Computed values

RPBE//rev-vdW-DF2 predicts that the reaction MoO(NH2)(OH)* → MoO(NH)(OH)* + H* on Mo/N-terminated β-Mo2N(001) (remark: the program warned about an electronic state) has an activation barrier from the adsorbed reactant of 1.40 eV.
RPBE//rev-vdW-DF2 gives NH2(ads) → NH(ads) + H(ads) on Ru(0001) with a preadsorbed NH density of 9.8 nm⁻² (cell cross-section 1.02 nm^2) (remark: the layer rearranges into a higher form than its reference, and a lower one may exist; the barrier may be too high, as the path starts above the reactants' lowest state) an activation barrier from the adsorbed reactant of 1.30 eV.
r2SCAN+rVV10//rev-vdW-DF2 gives *CCHCH(C)O → *CCHCHC + *O over Ir(211) (remark: the same calculation in rev-vdW-DF2 missed its lab check) an activation barrier from the adsorbed reactant of 0.54 eV.
r2SCAN+rVV10//rev-vdW-DF2 gives *Ta(NH)Br → *Ta(HBr)N on ε-TaN(10-11) (N-terminated) (remark: the same calculation in rev-vdW-DF2 missed its lab check) an activation barrier from the adsorbed reactant of 3.00 eV.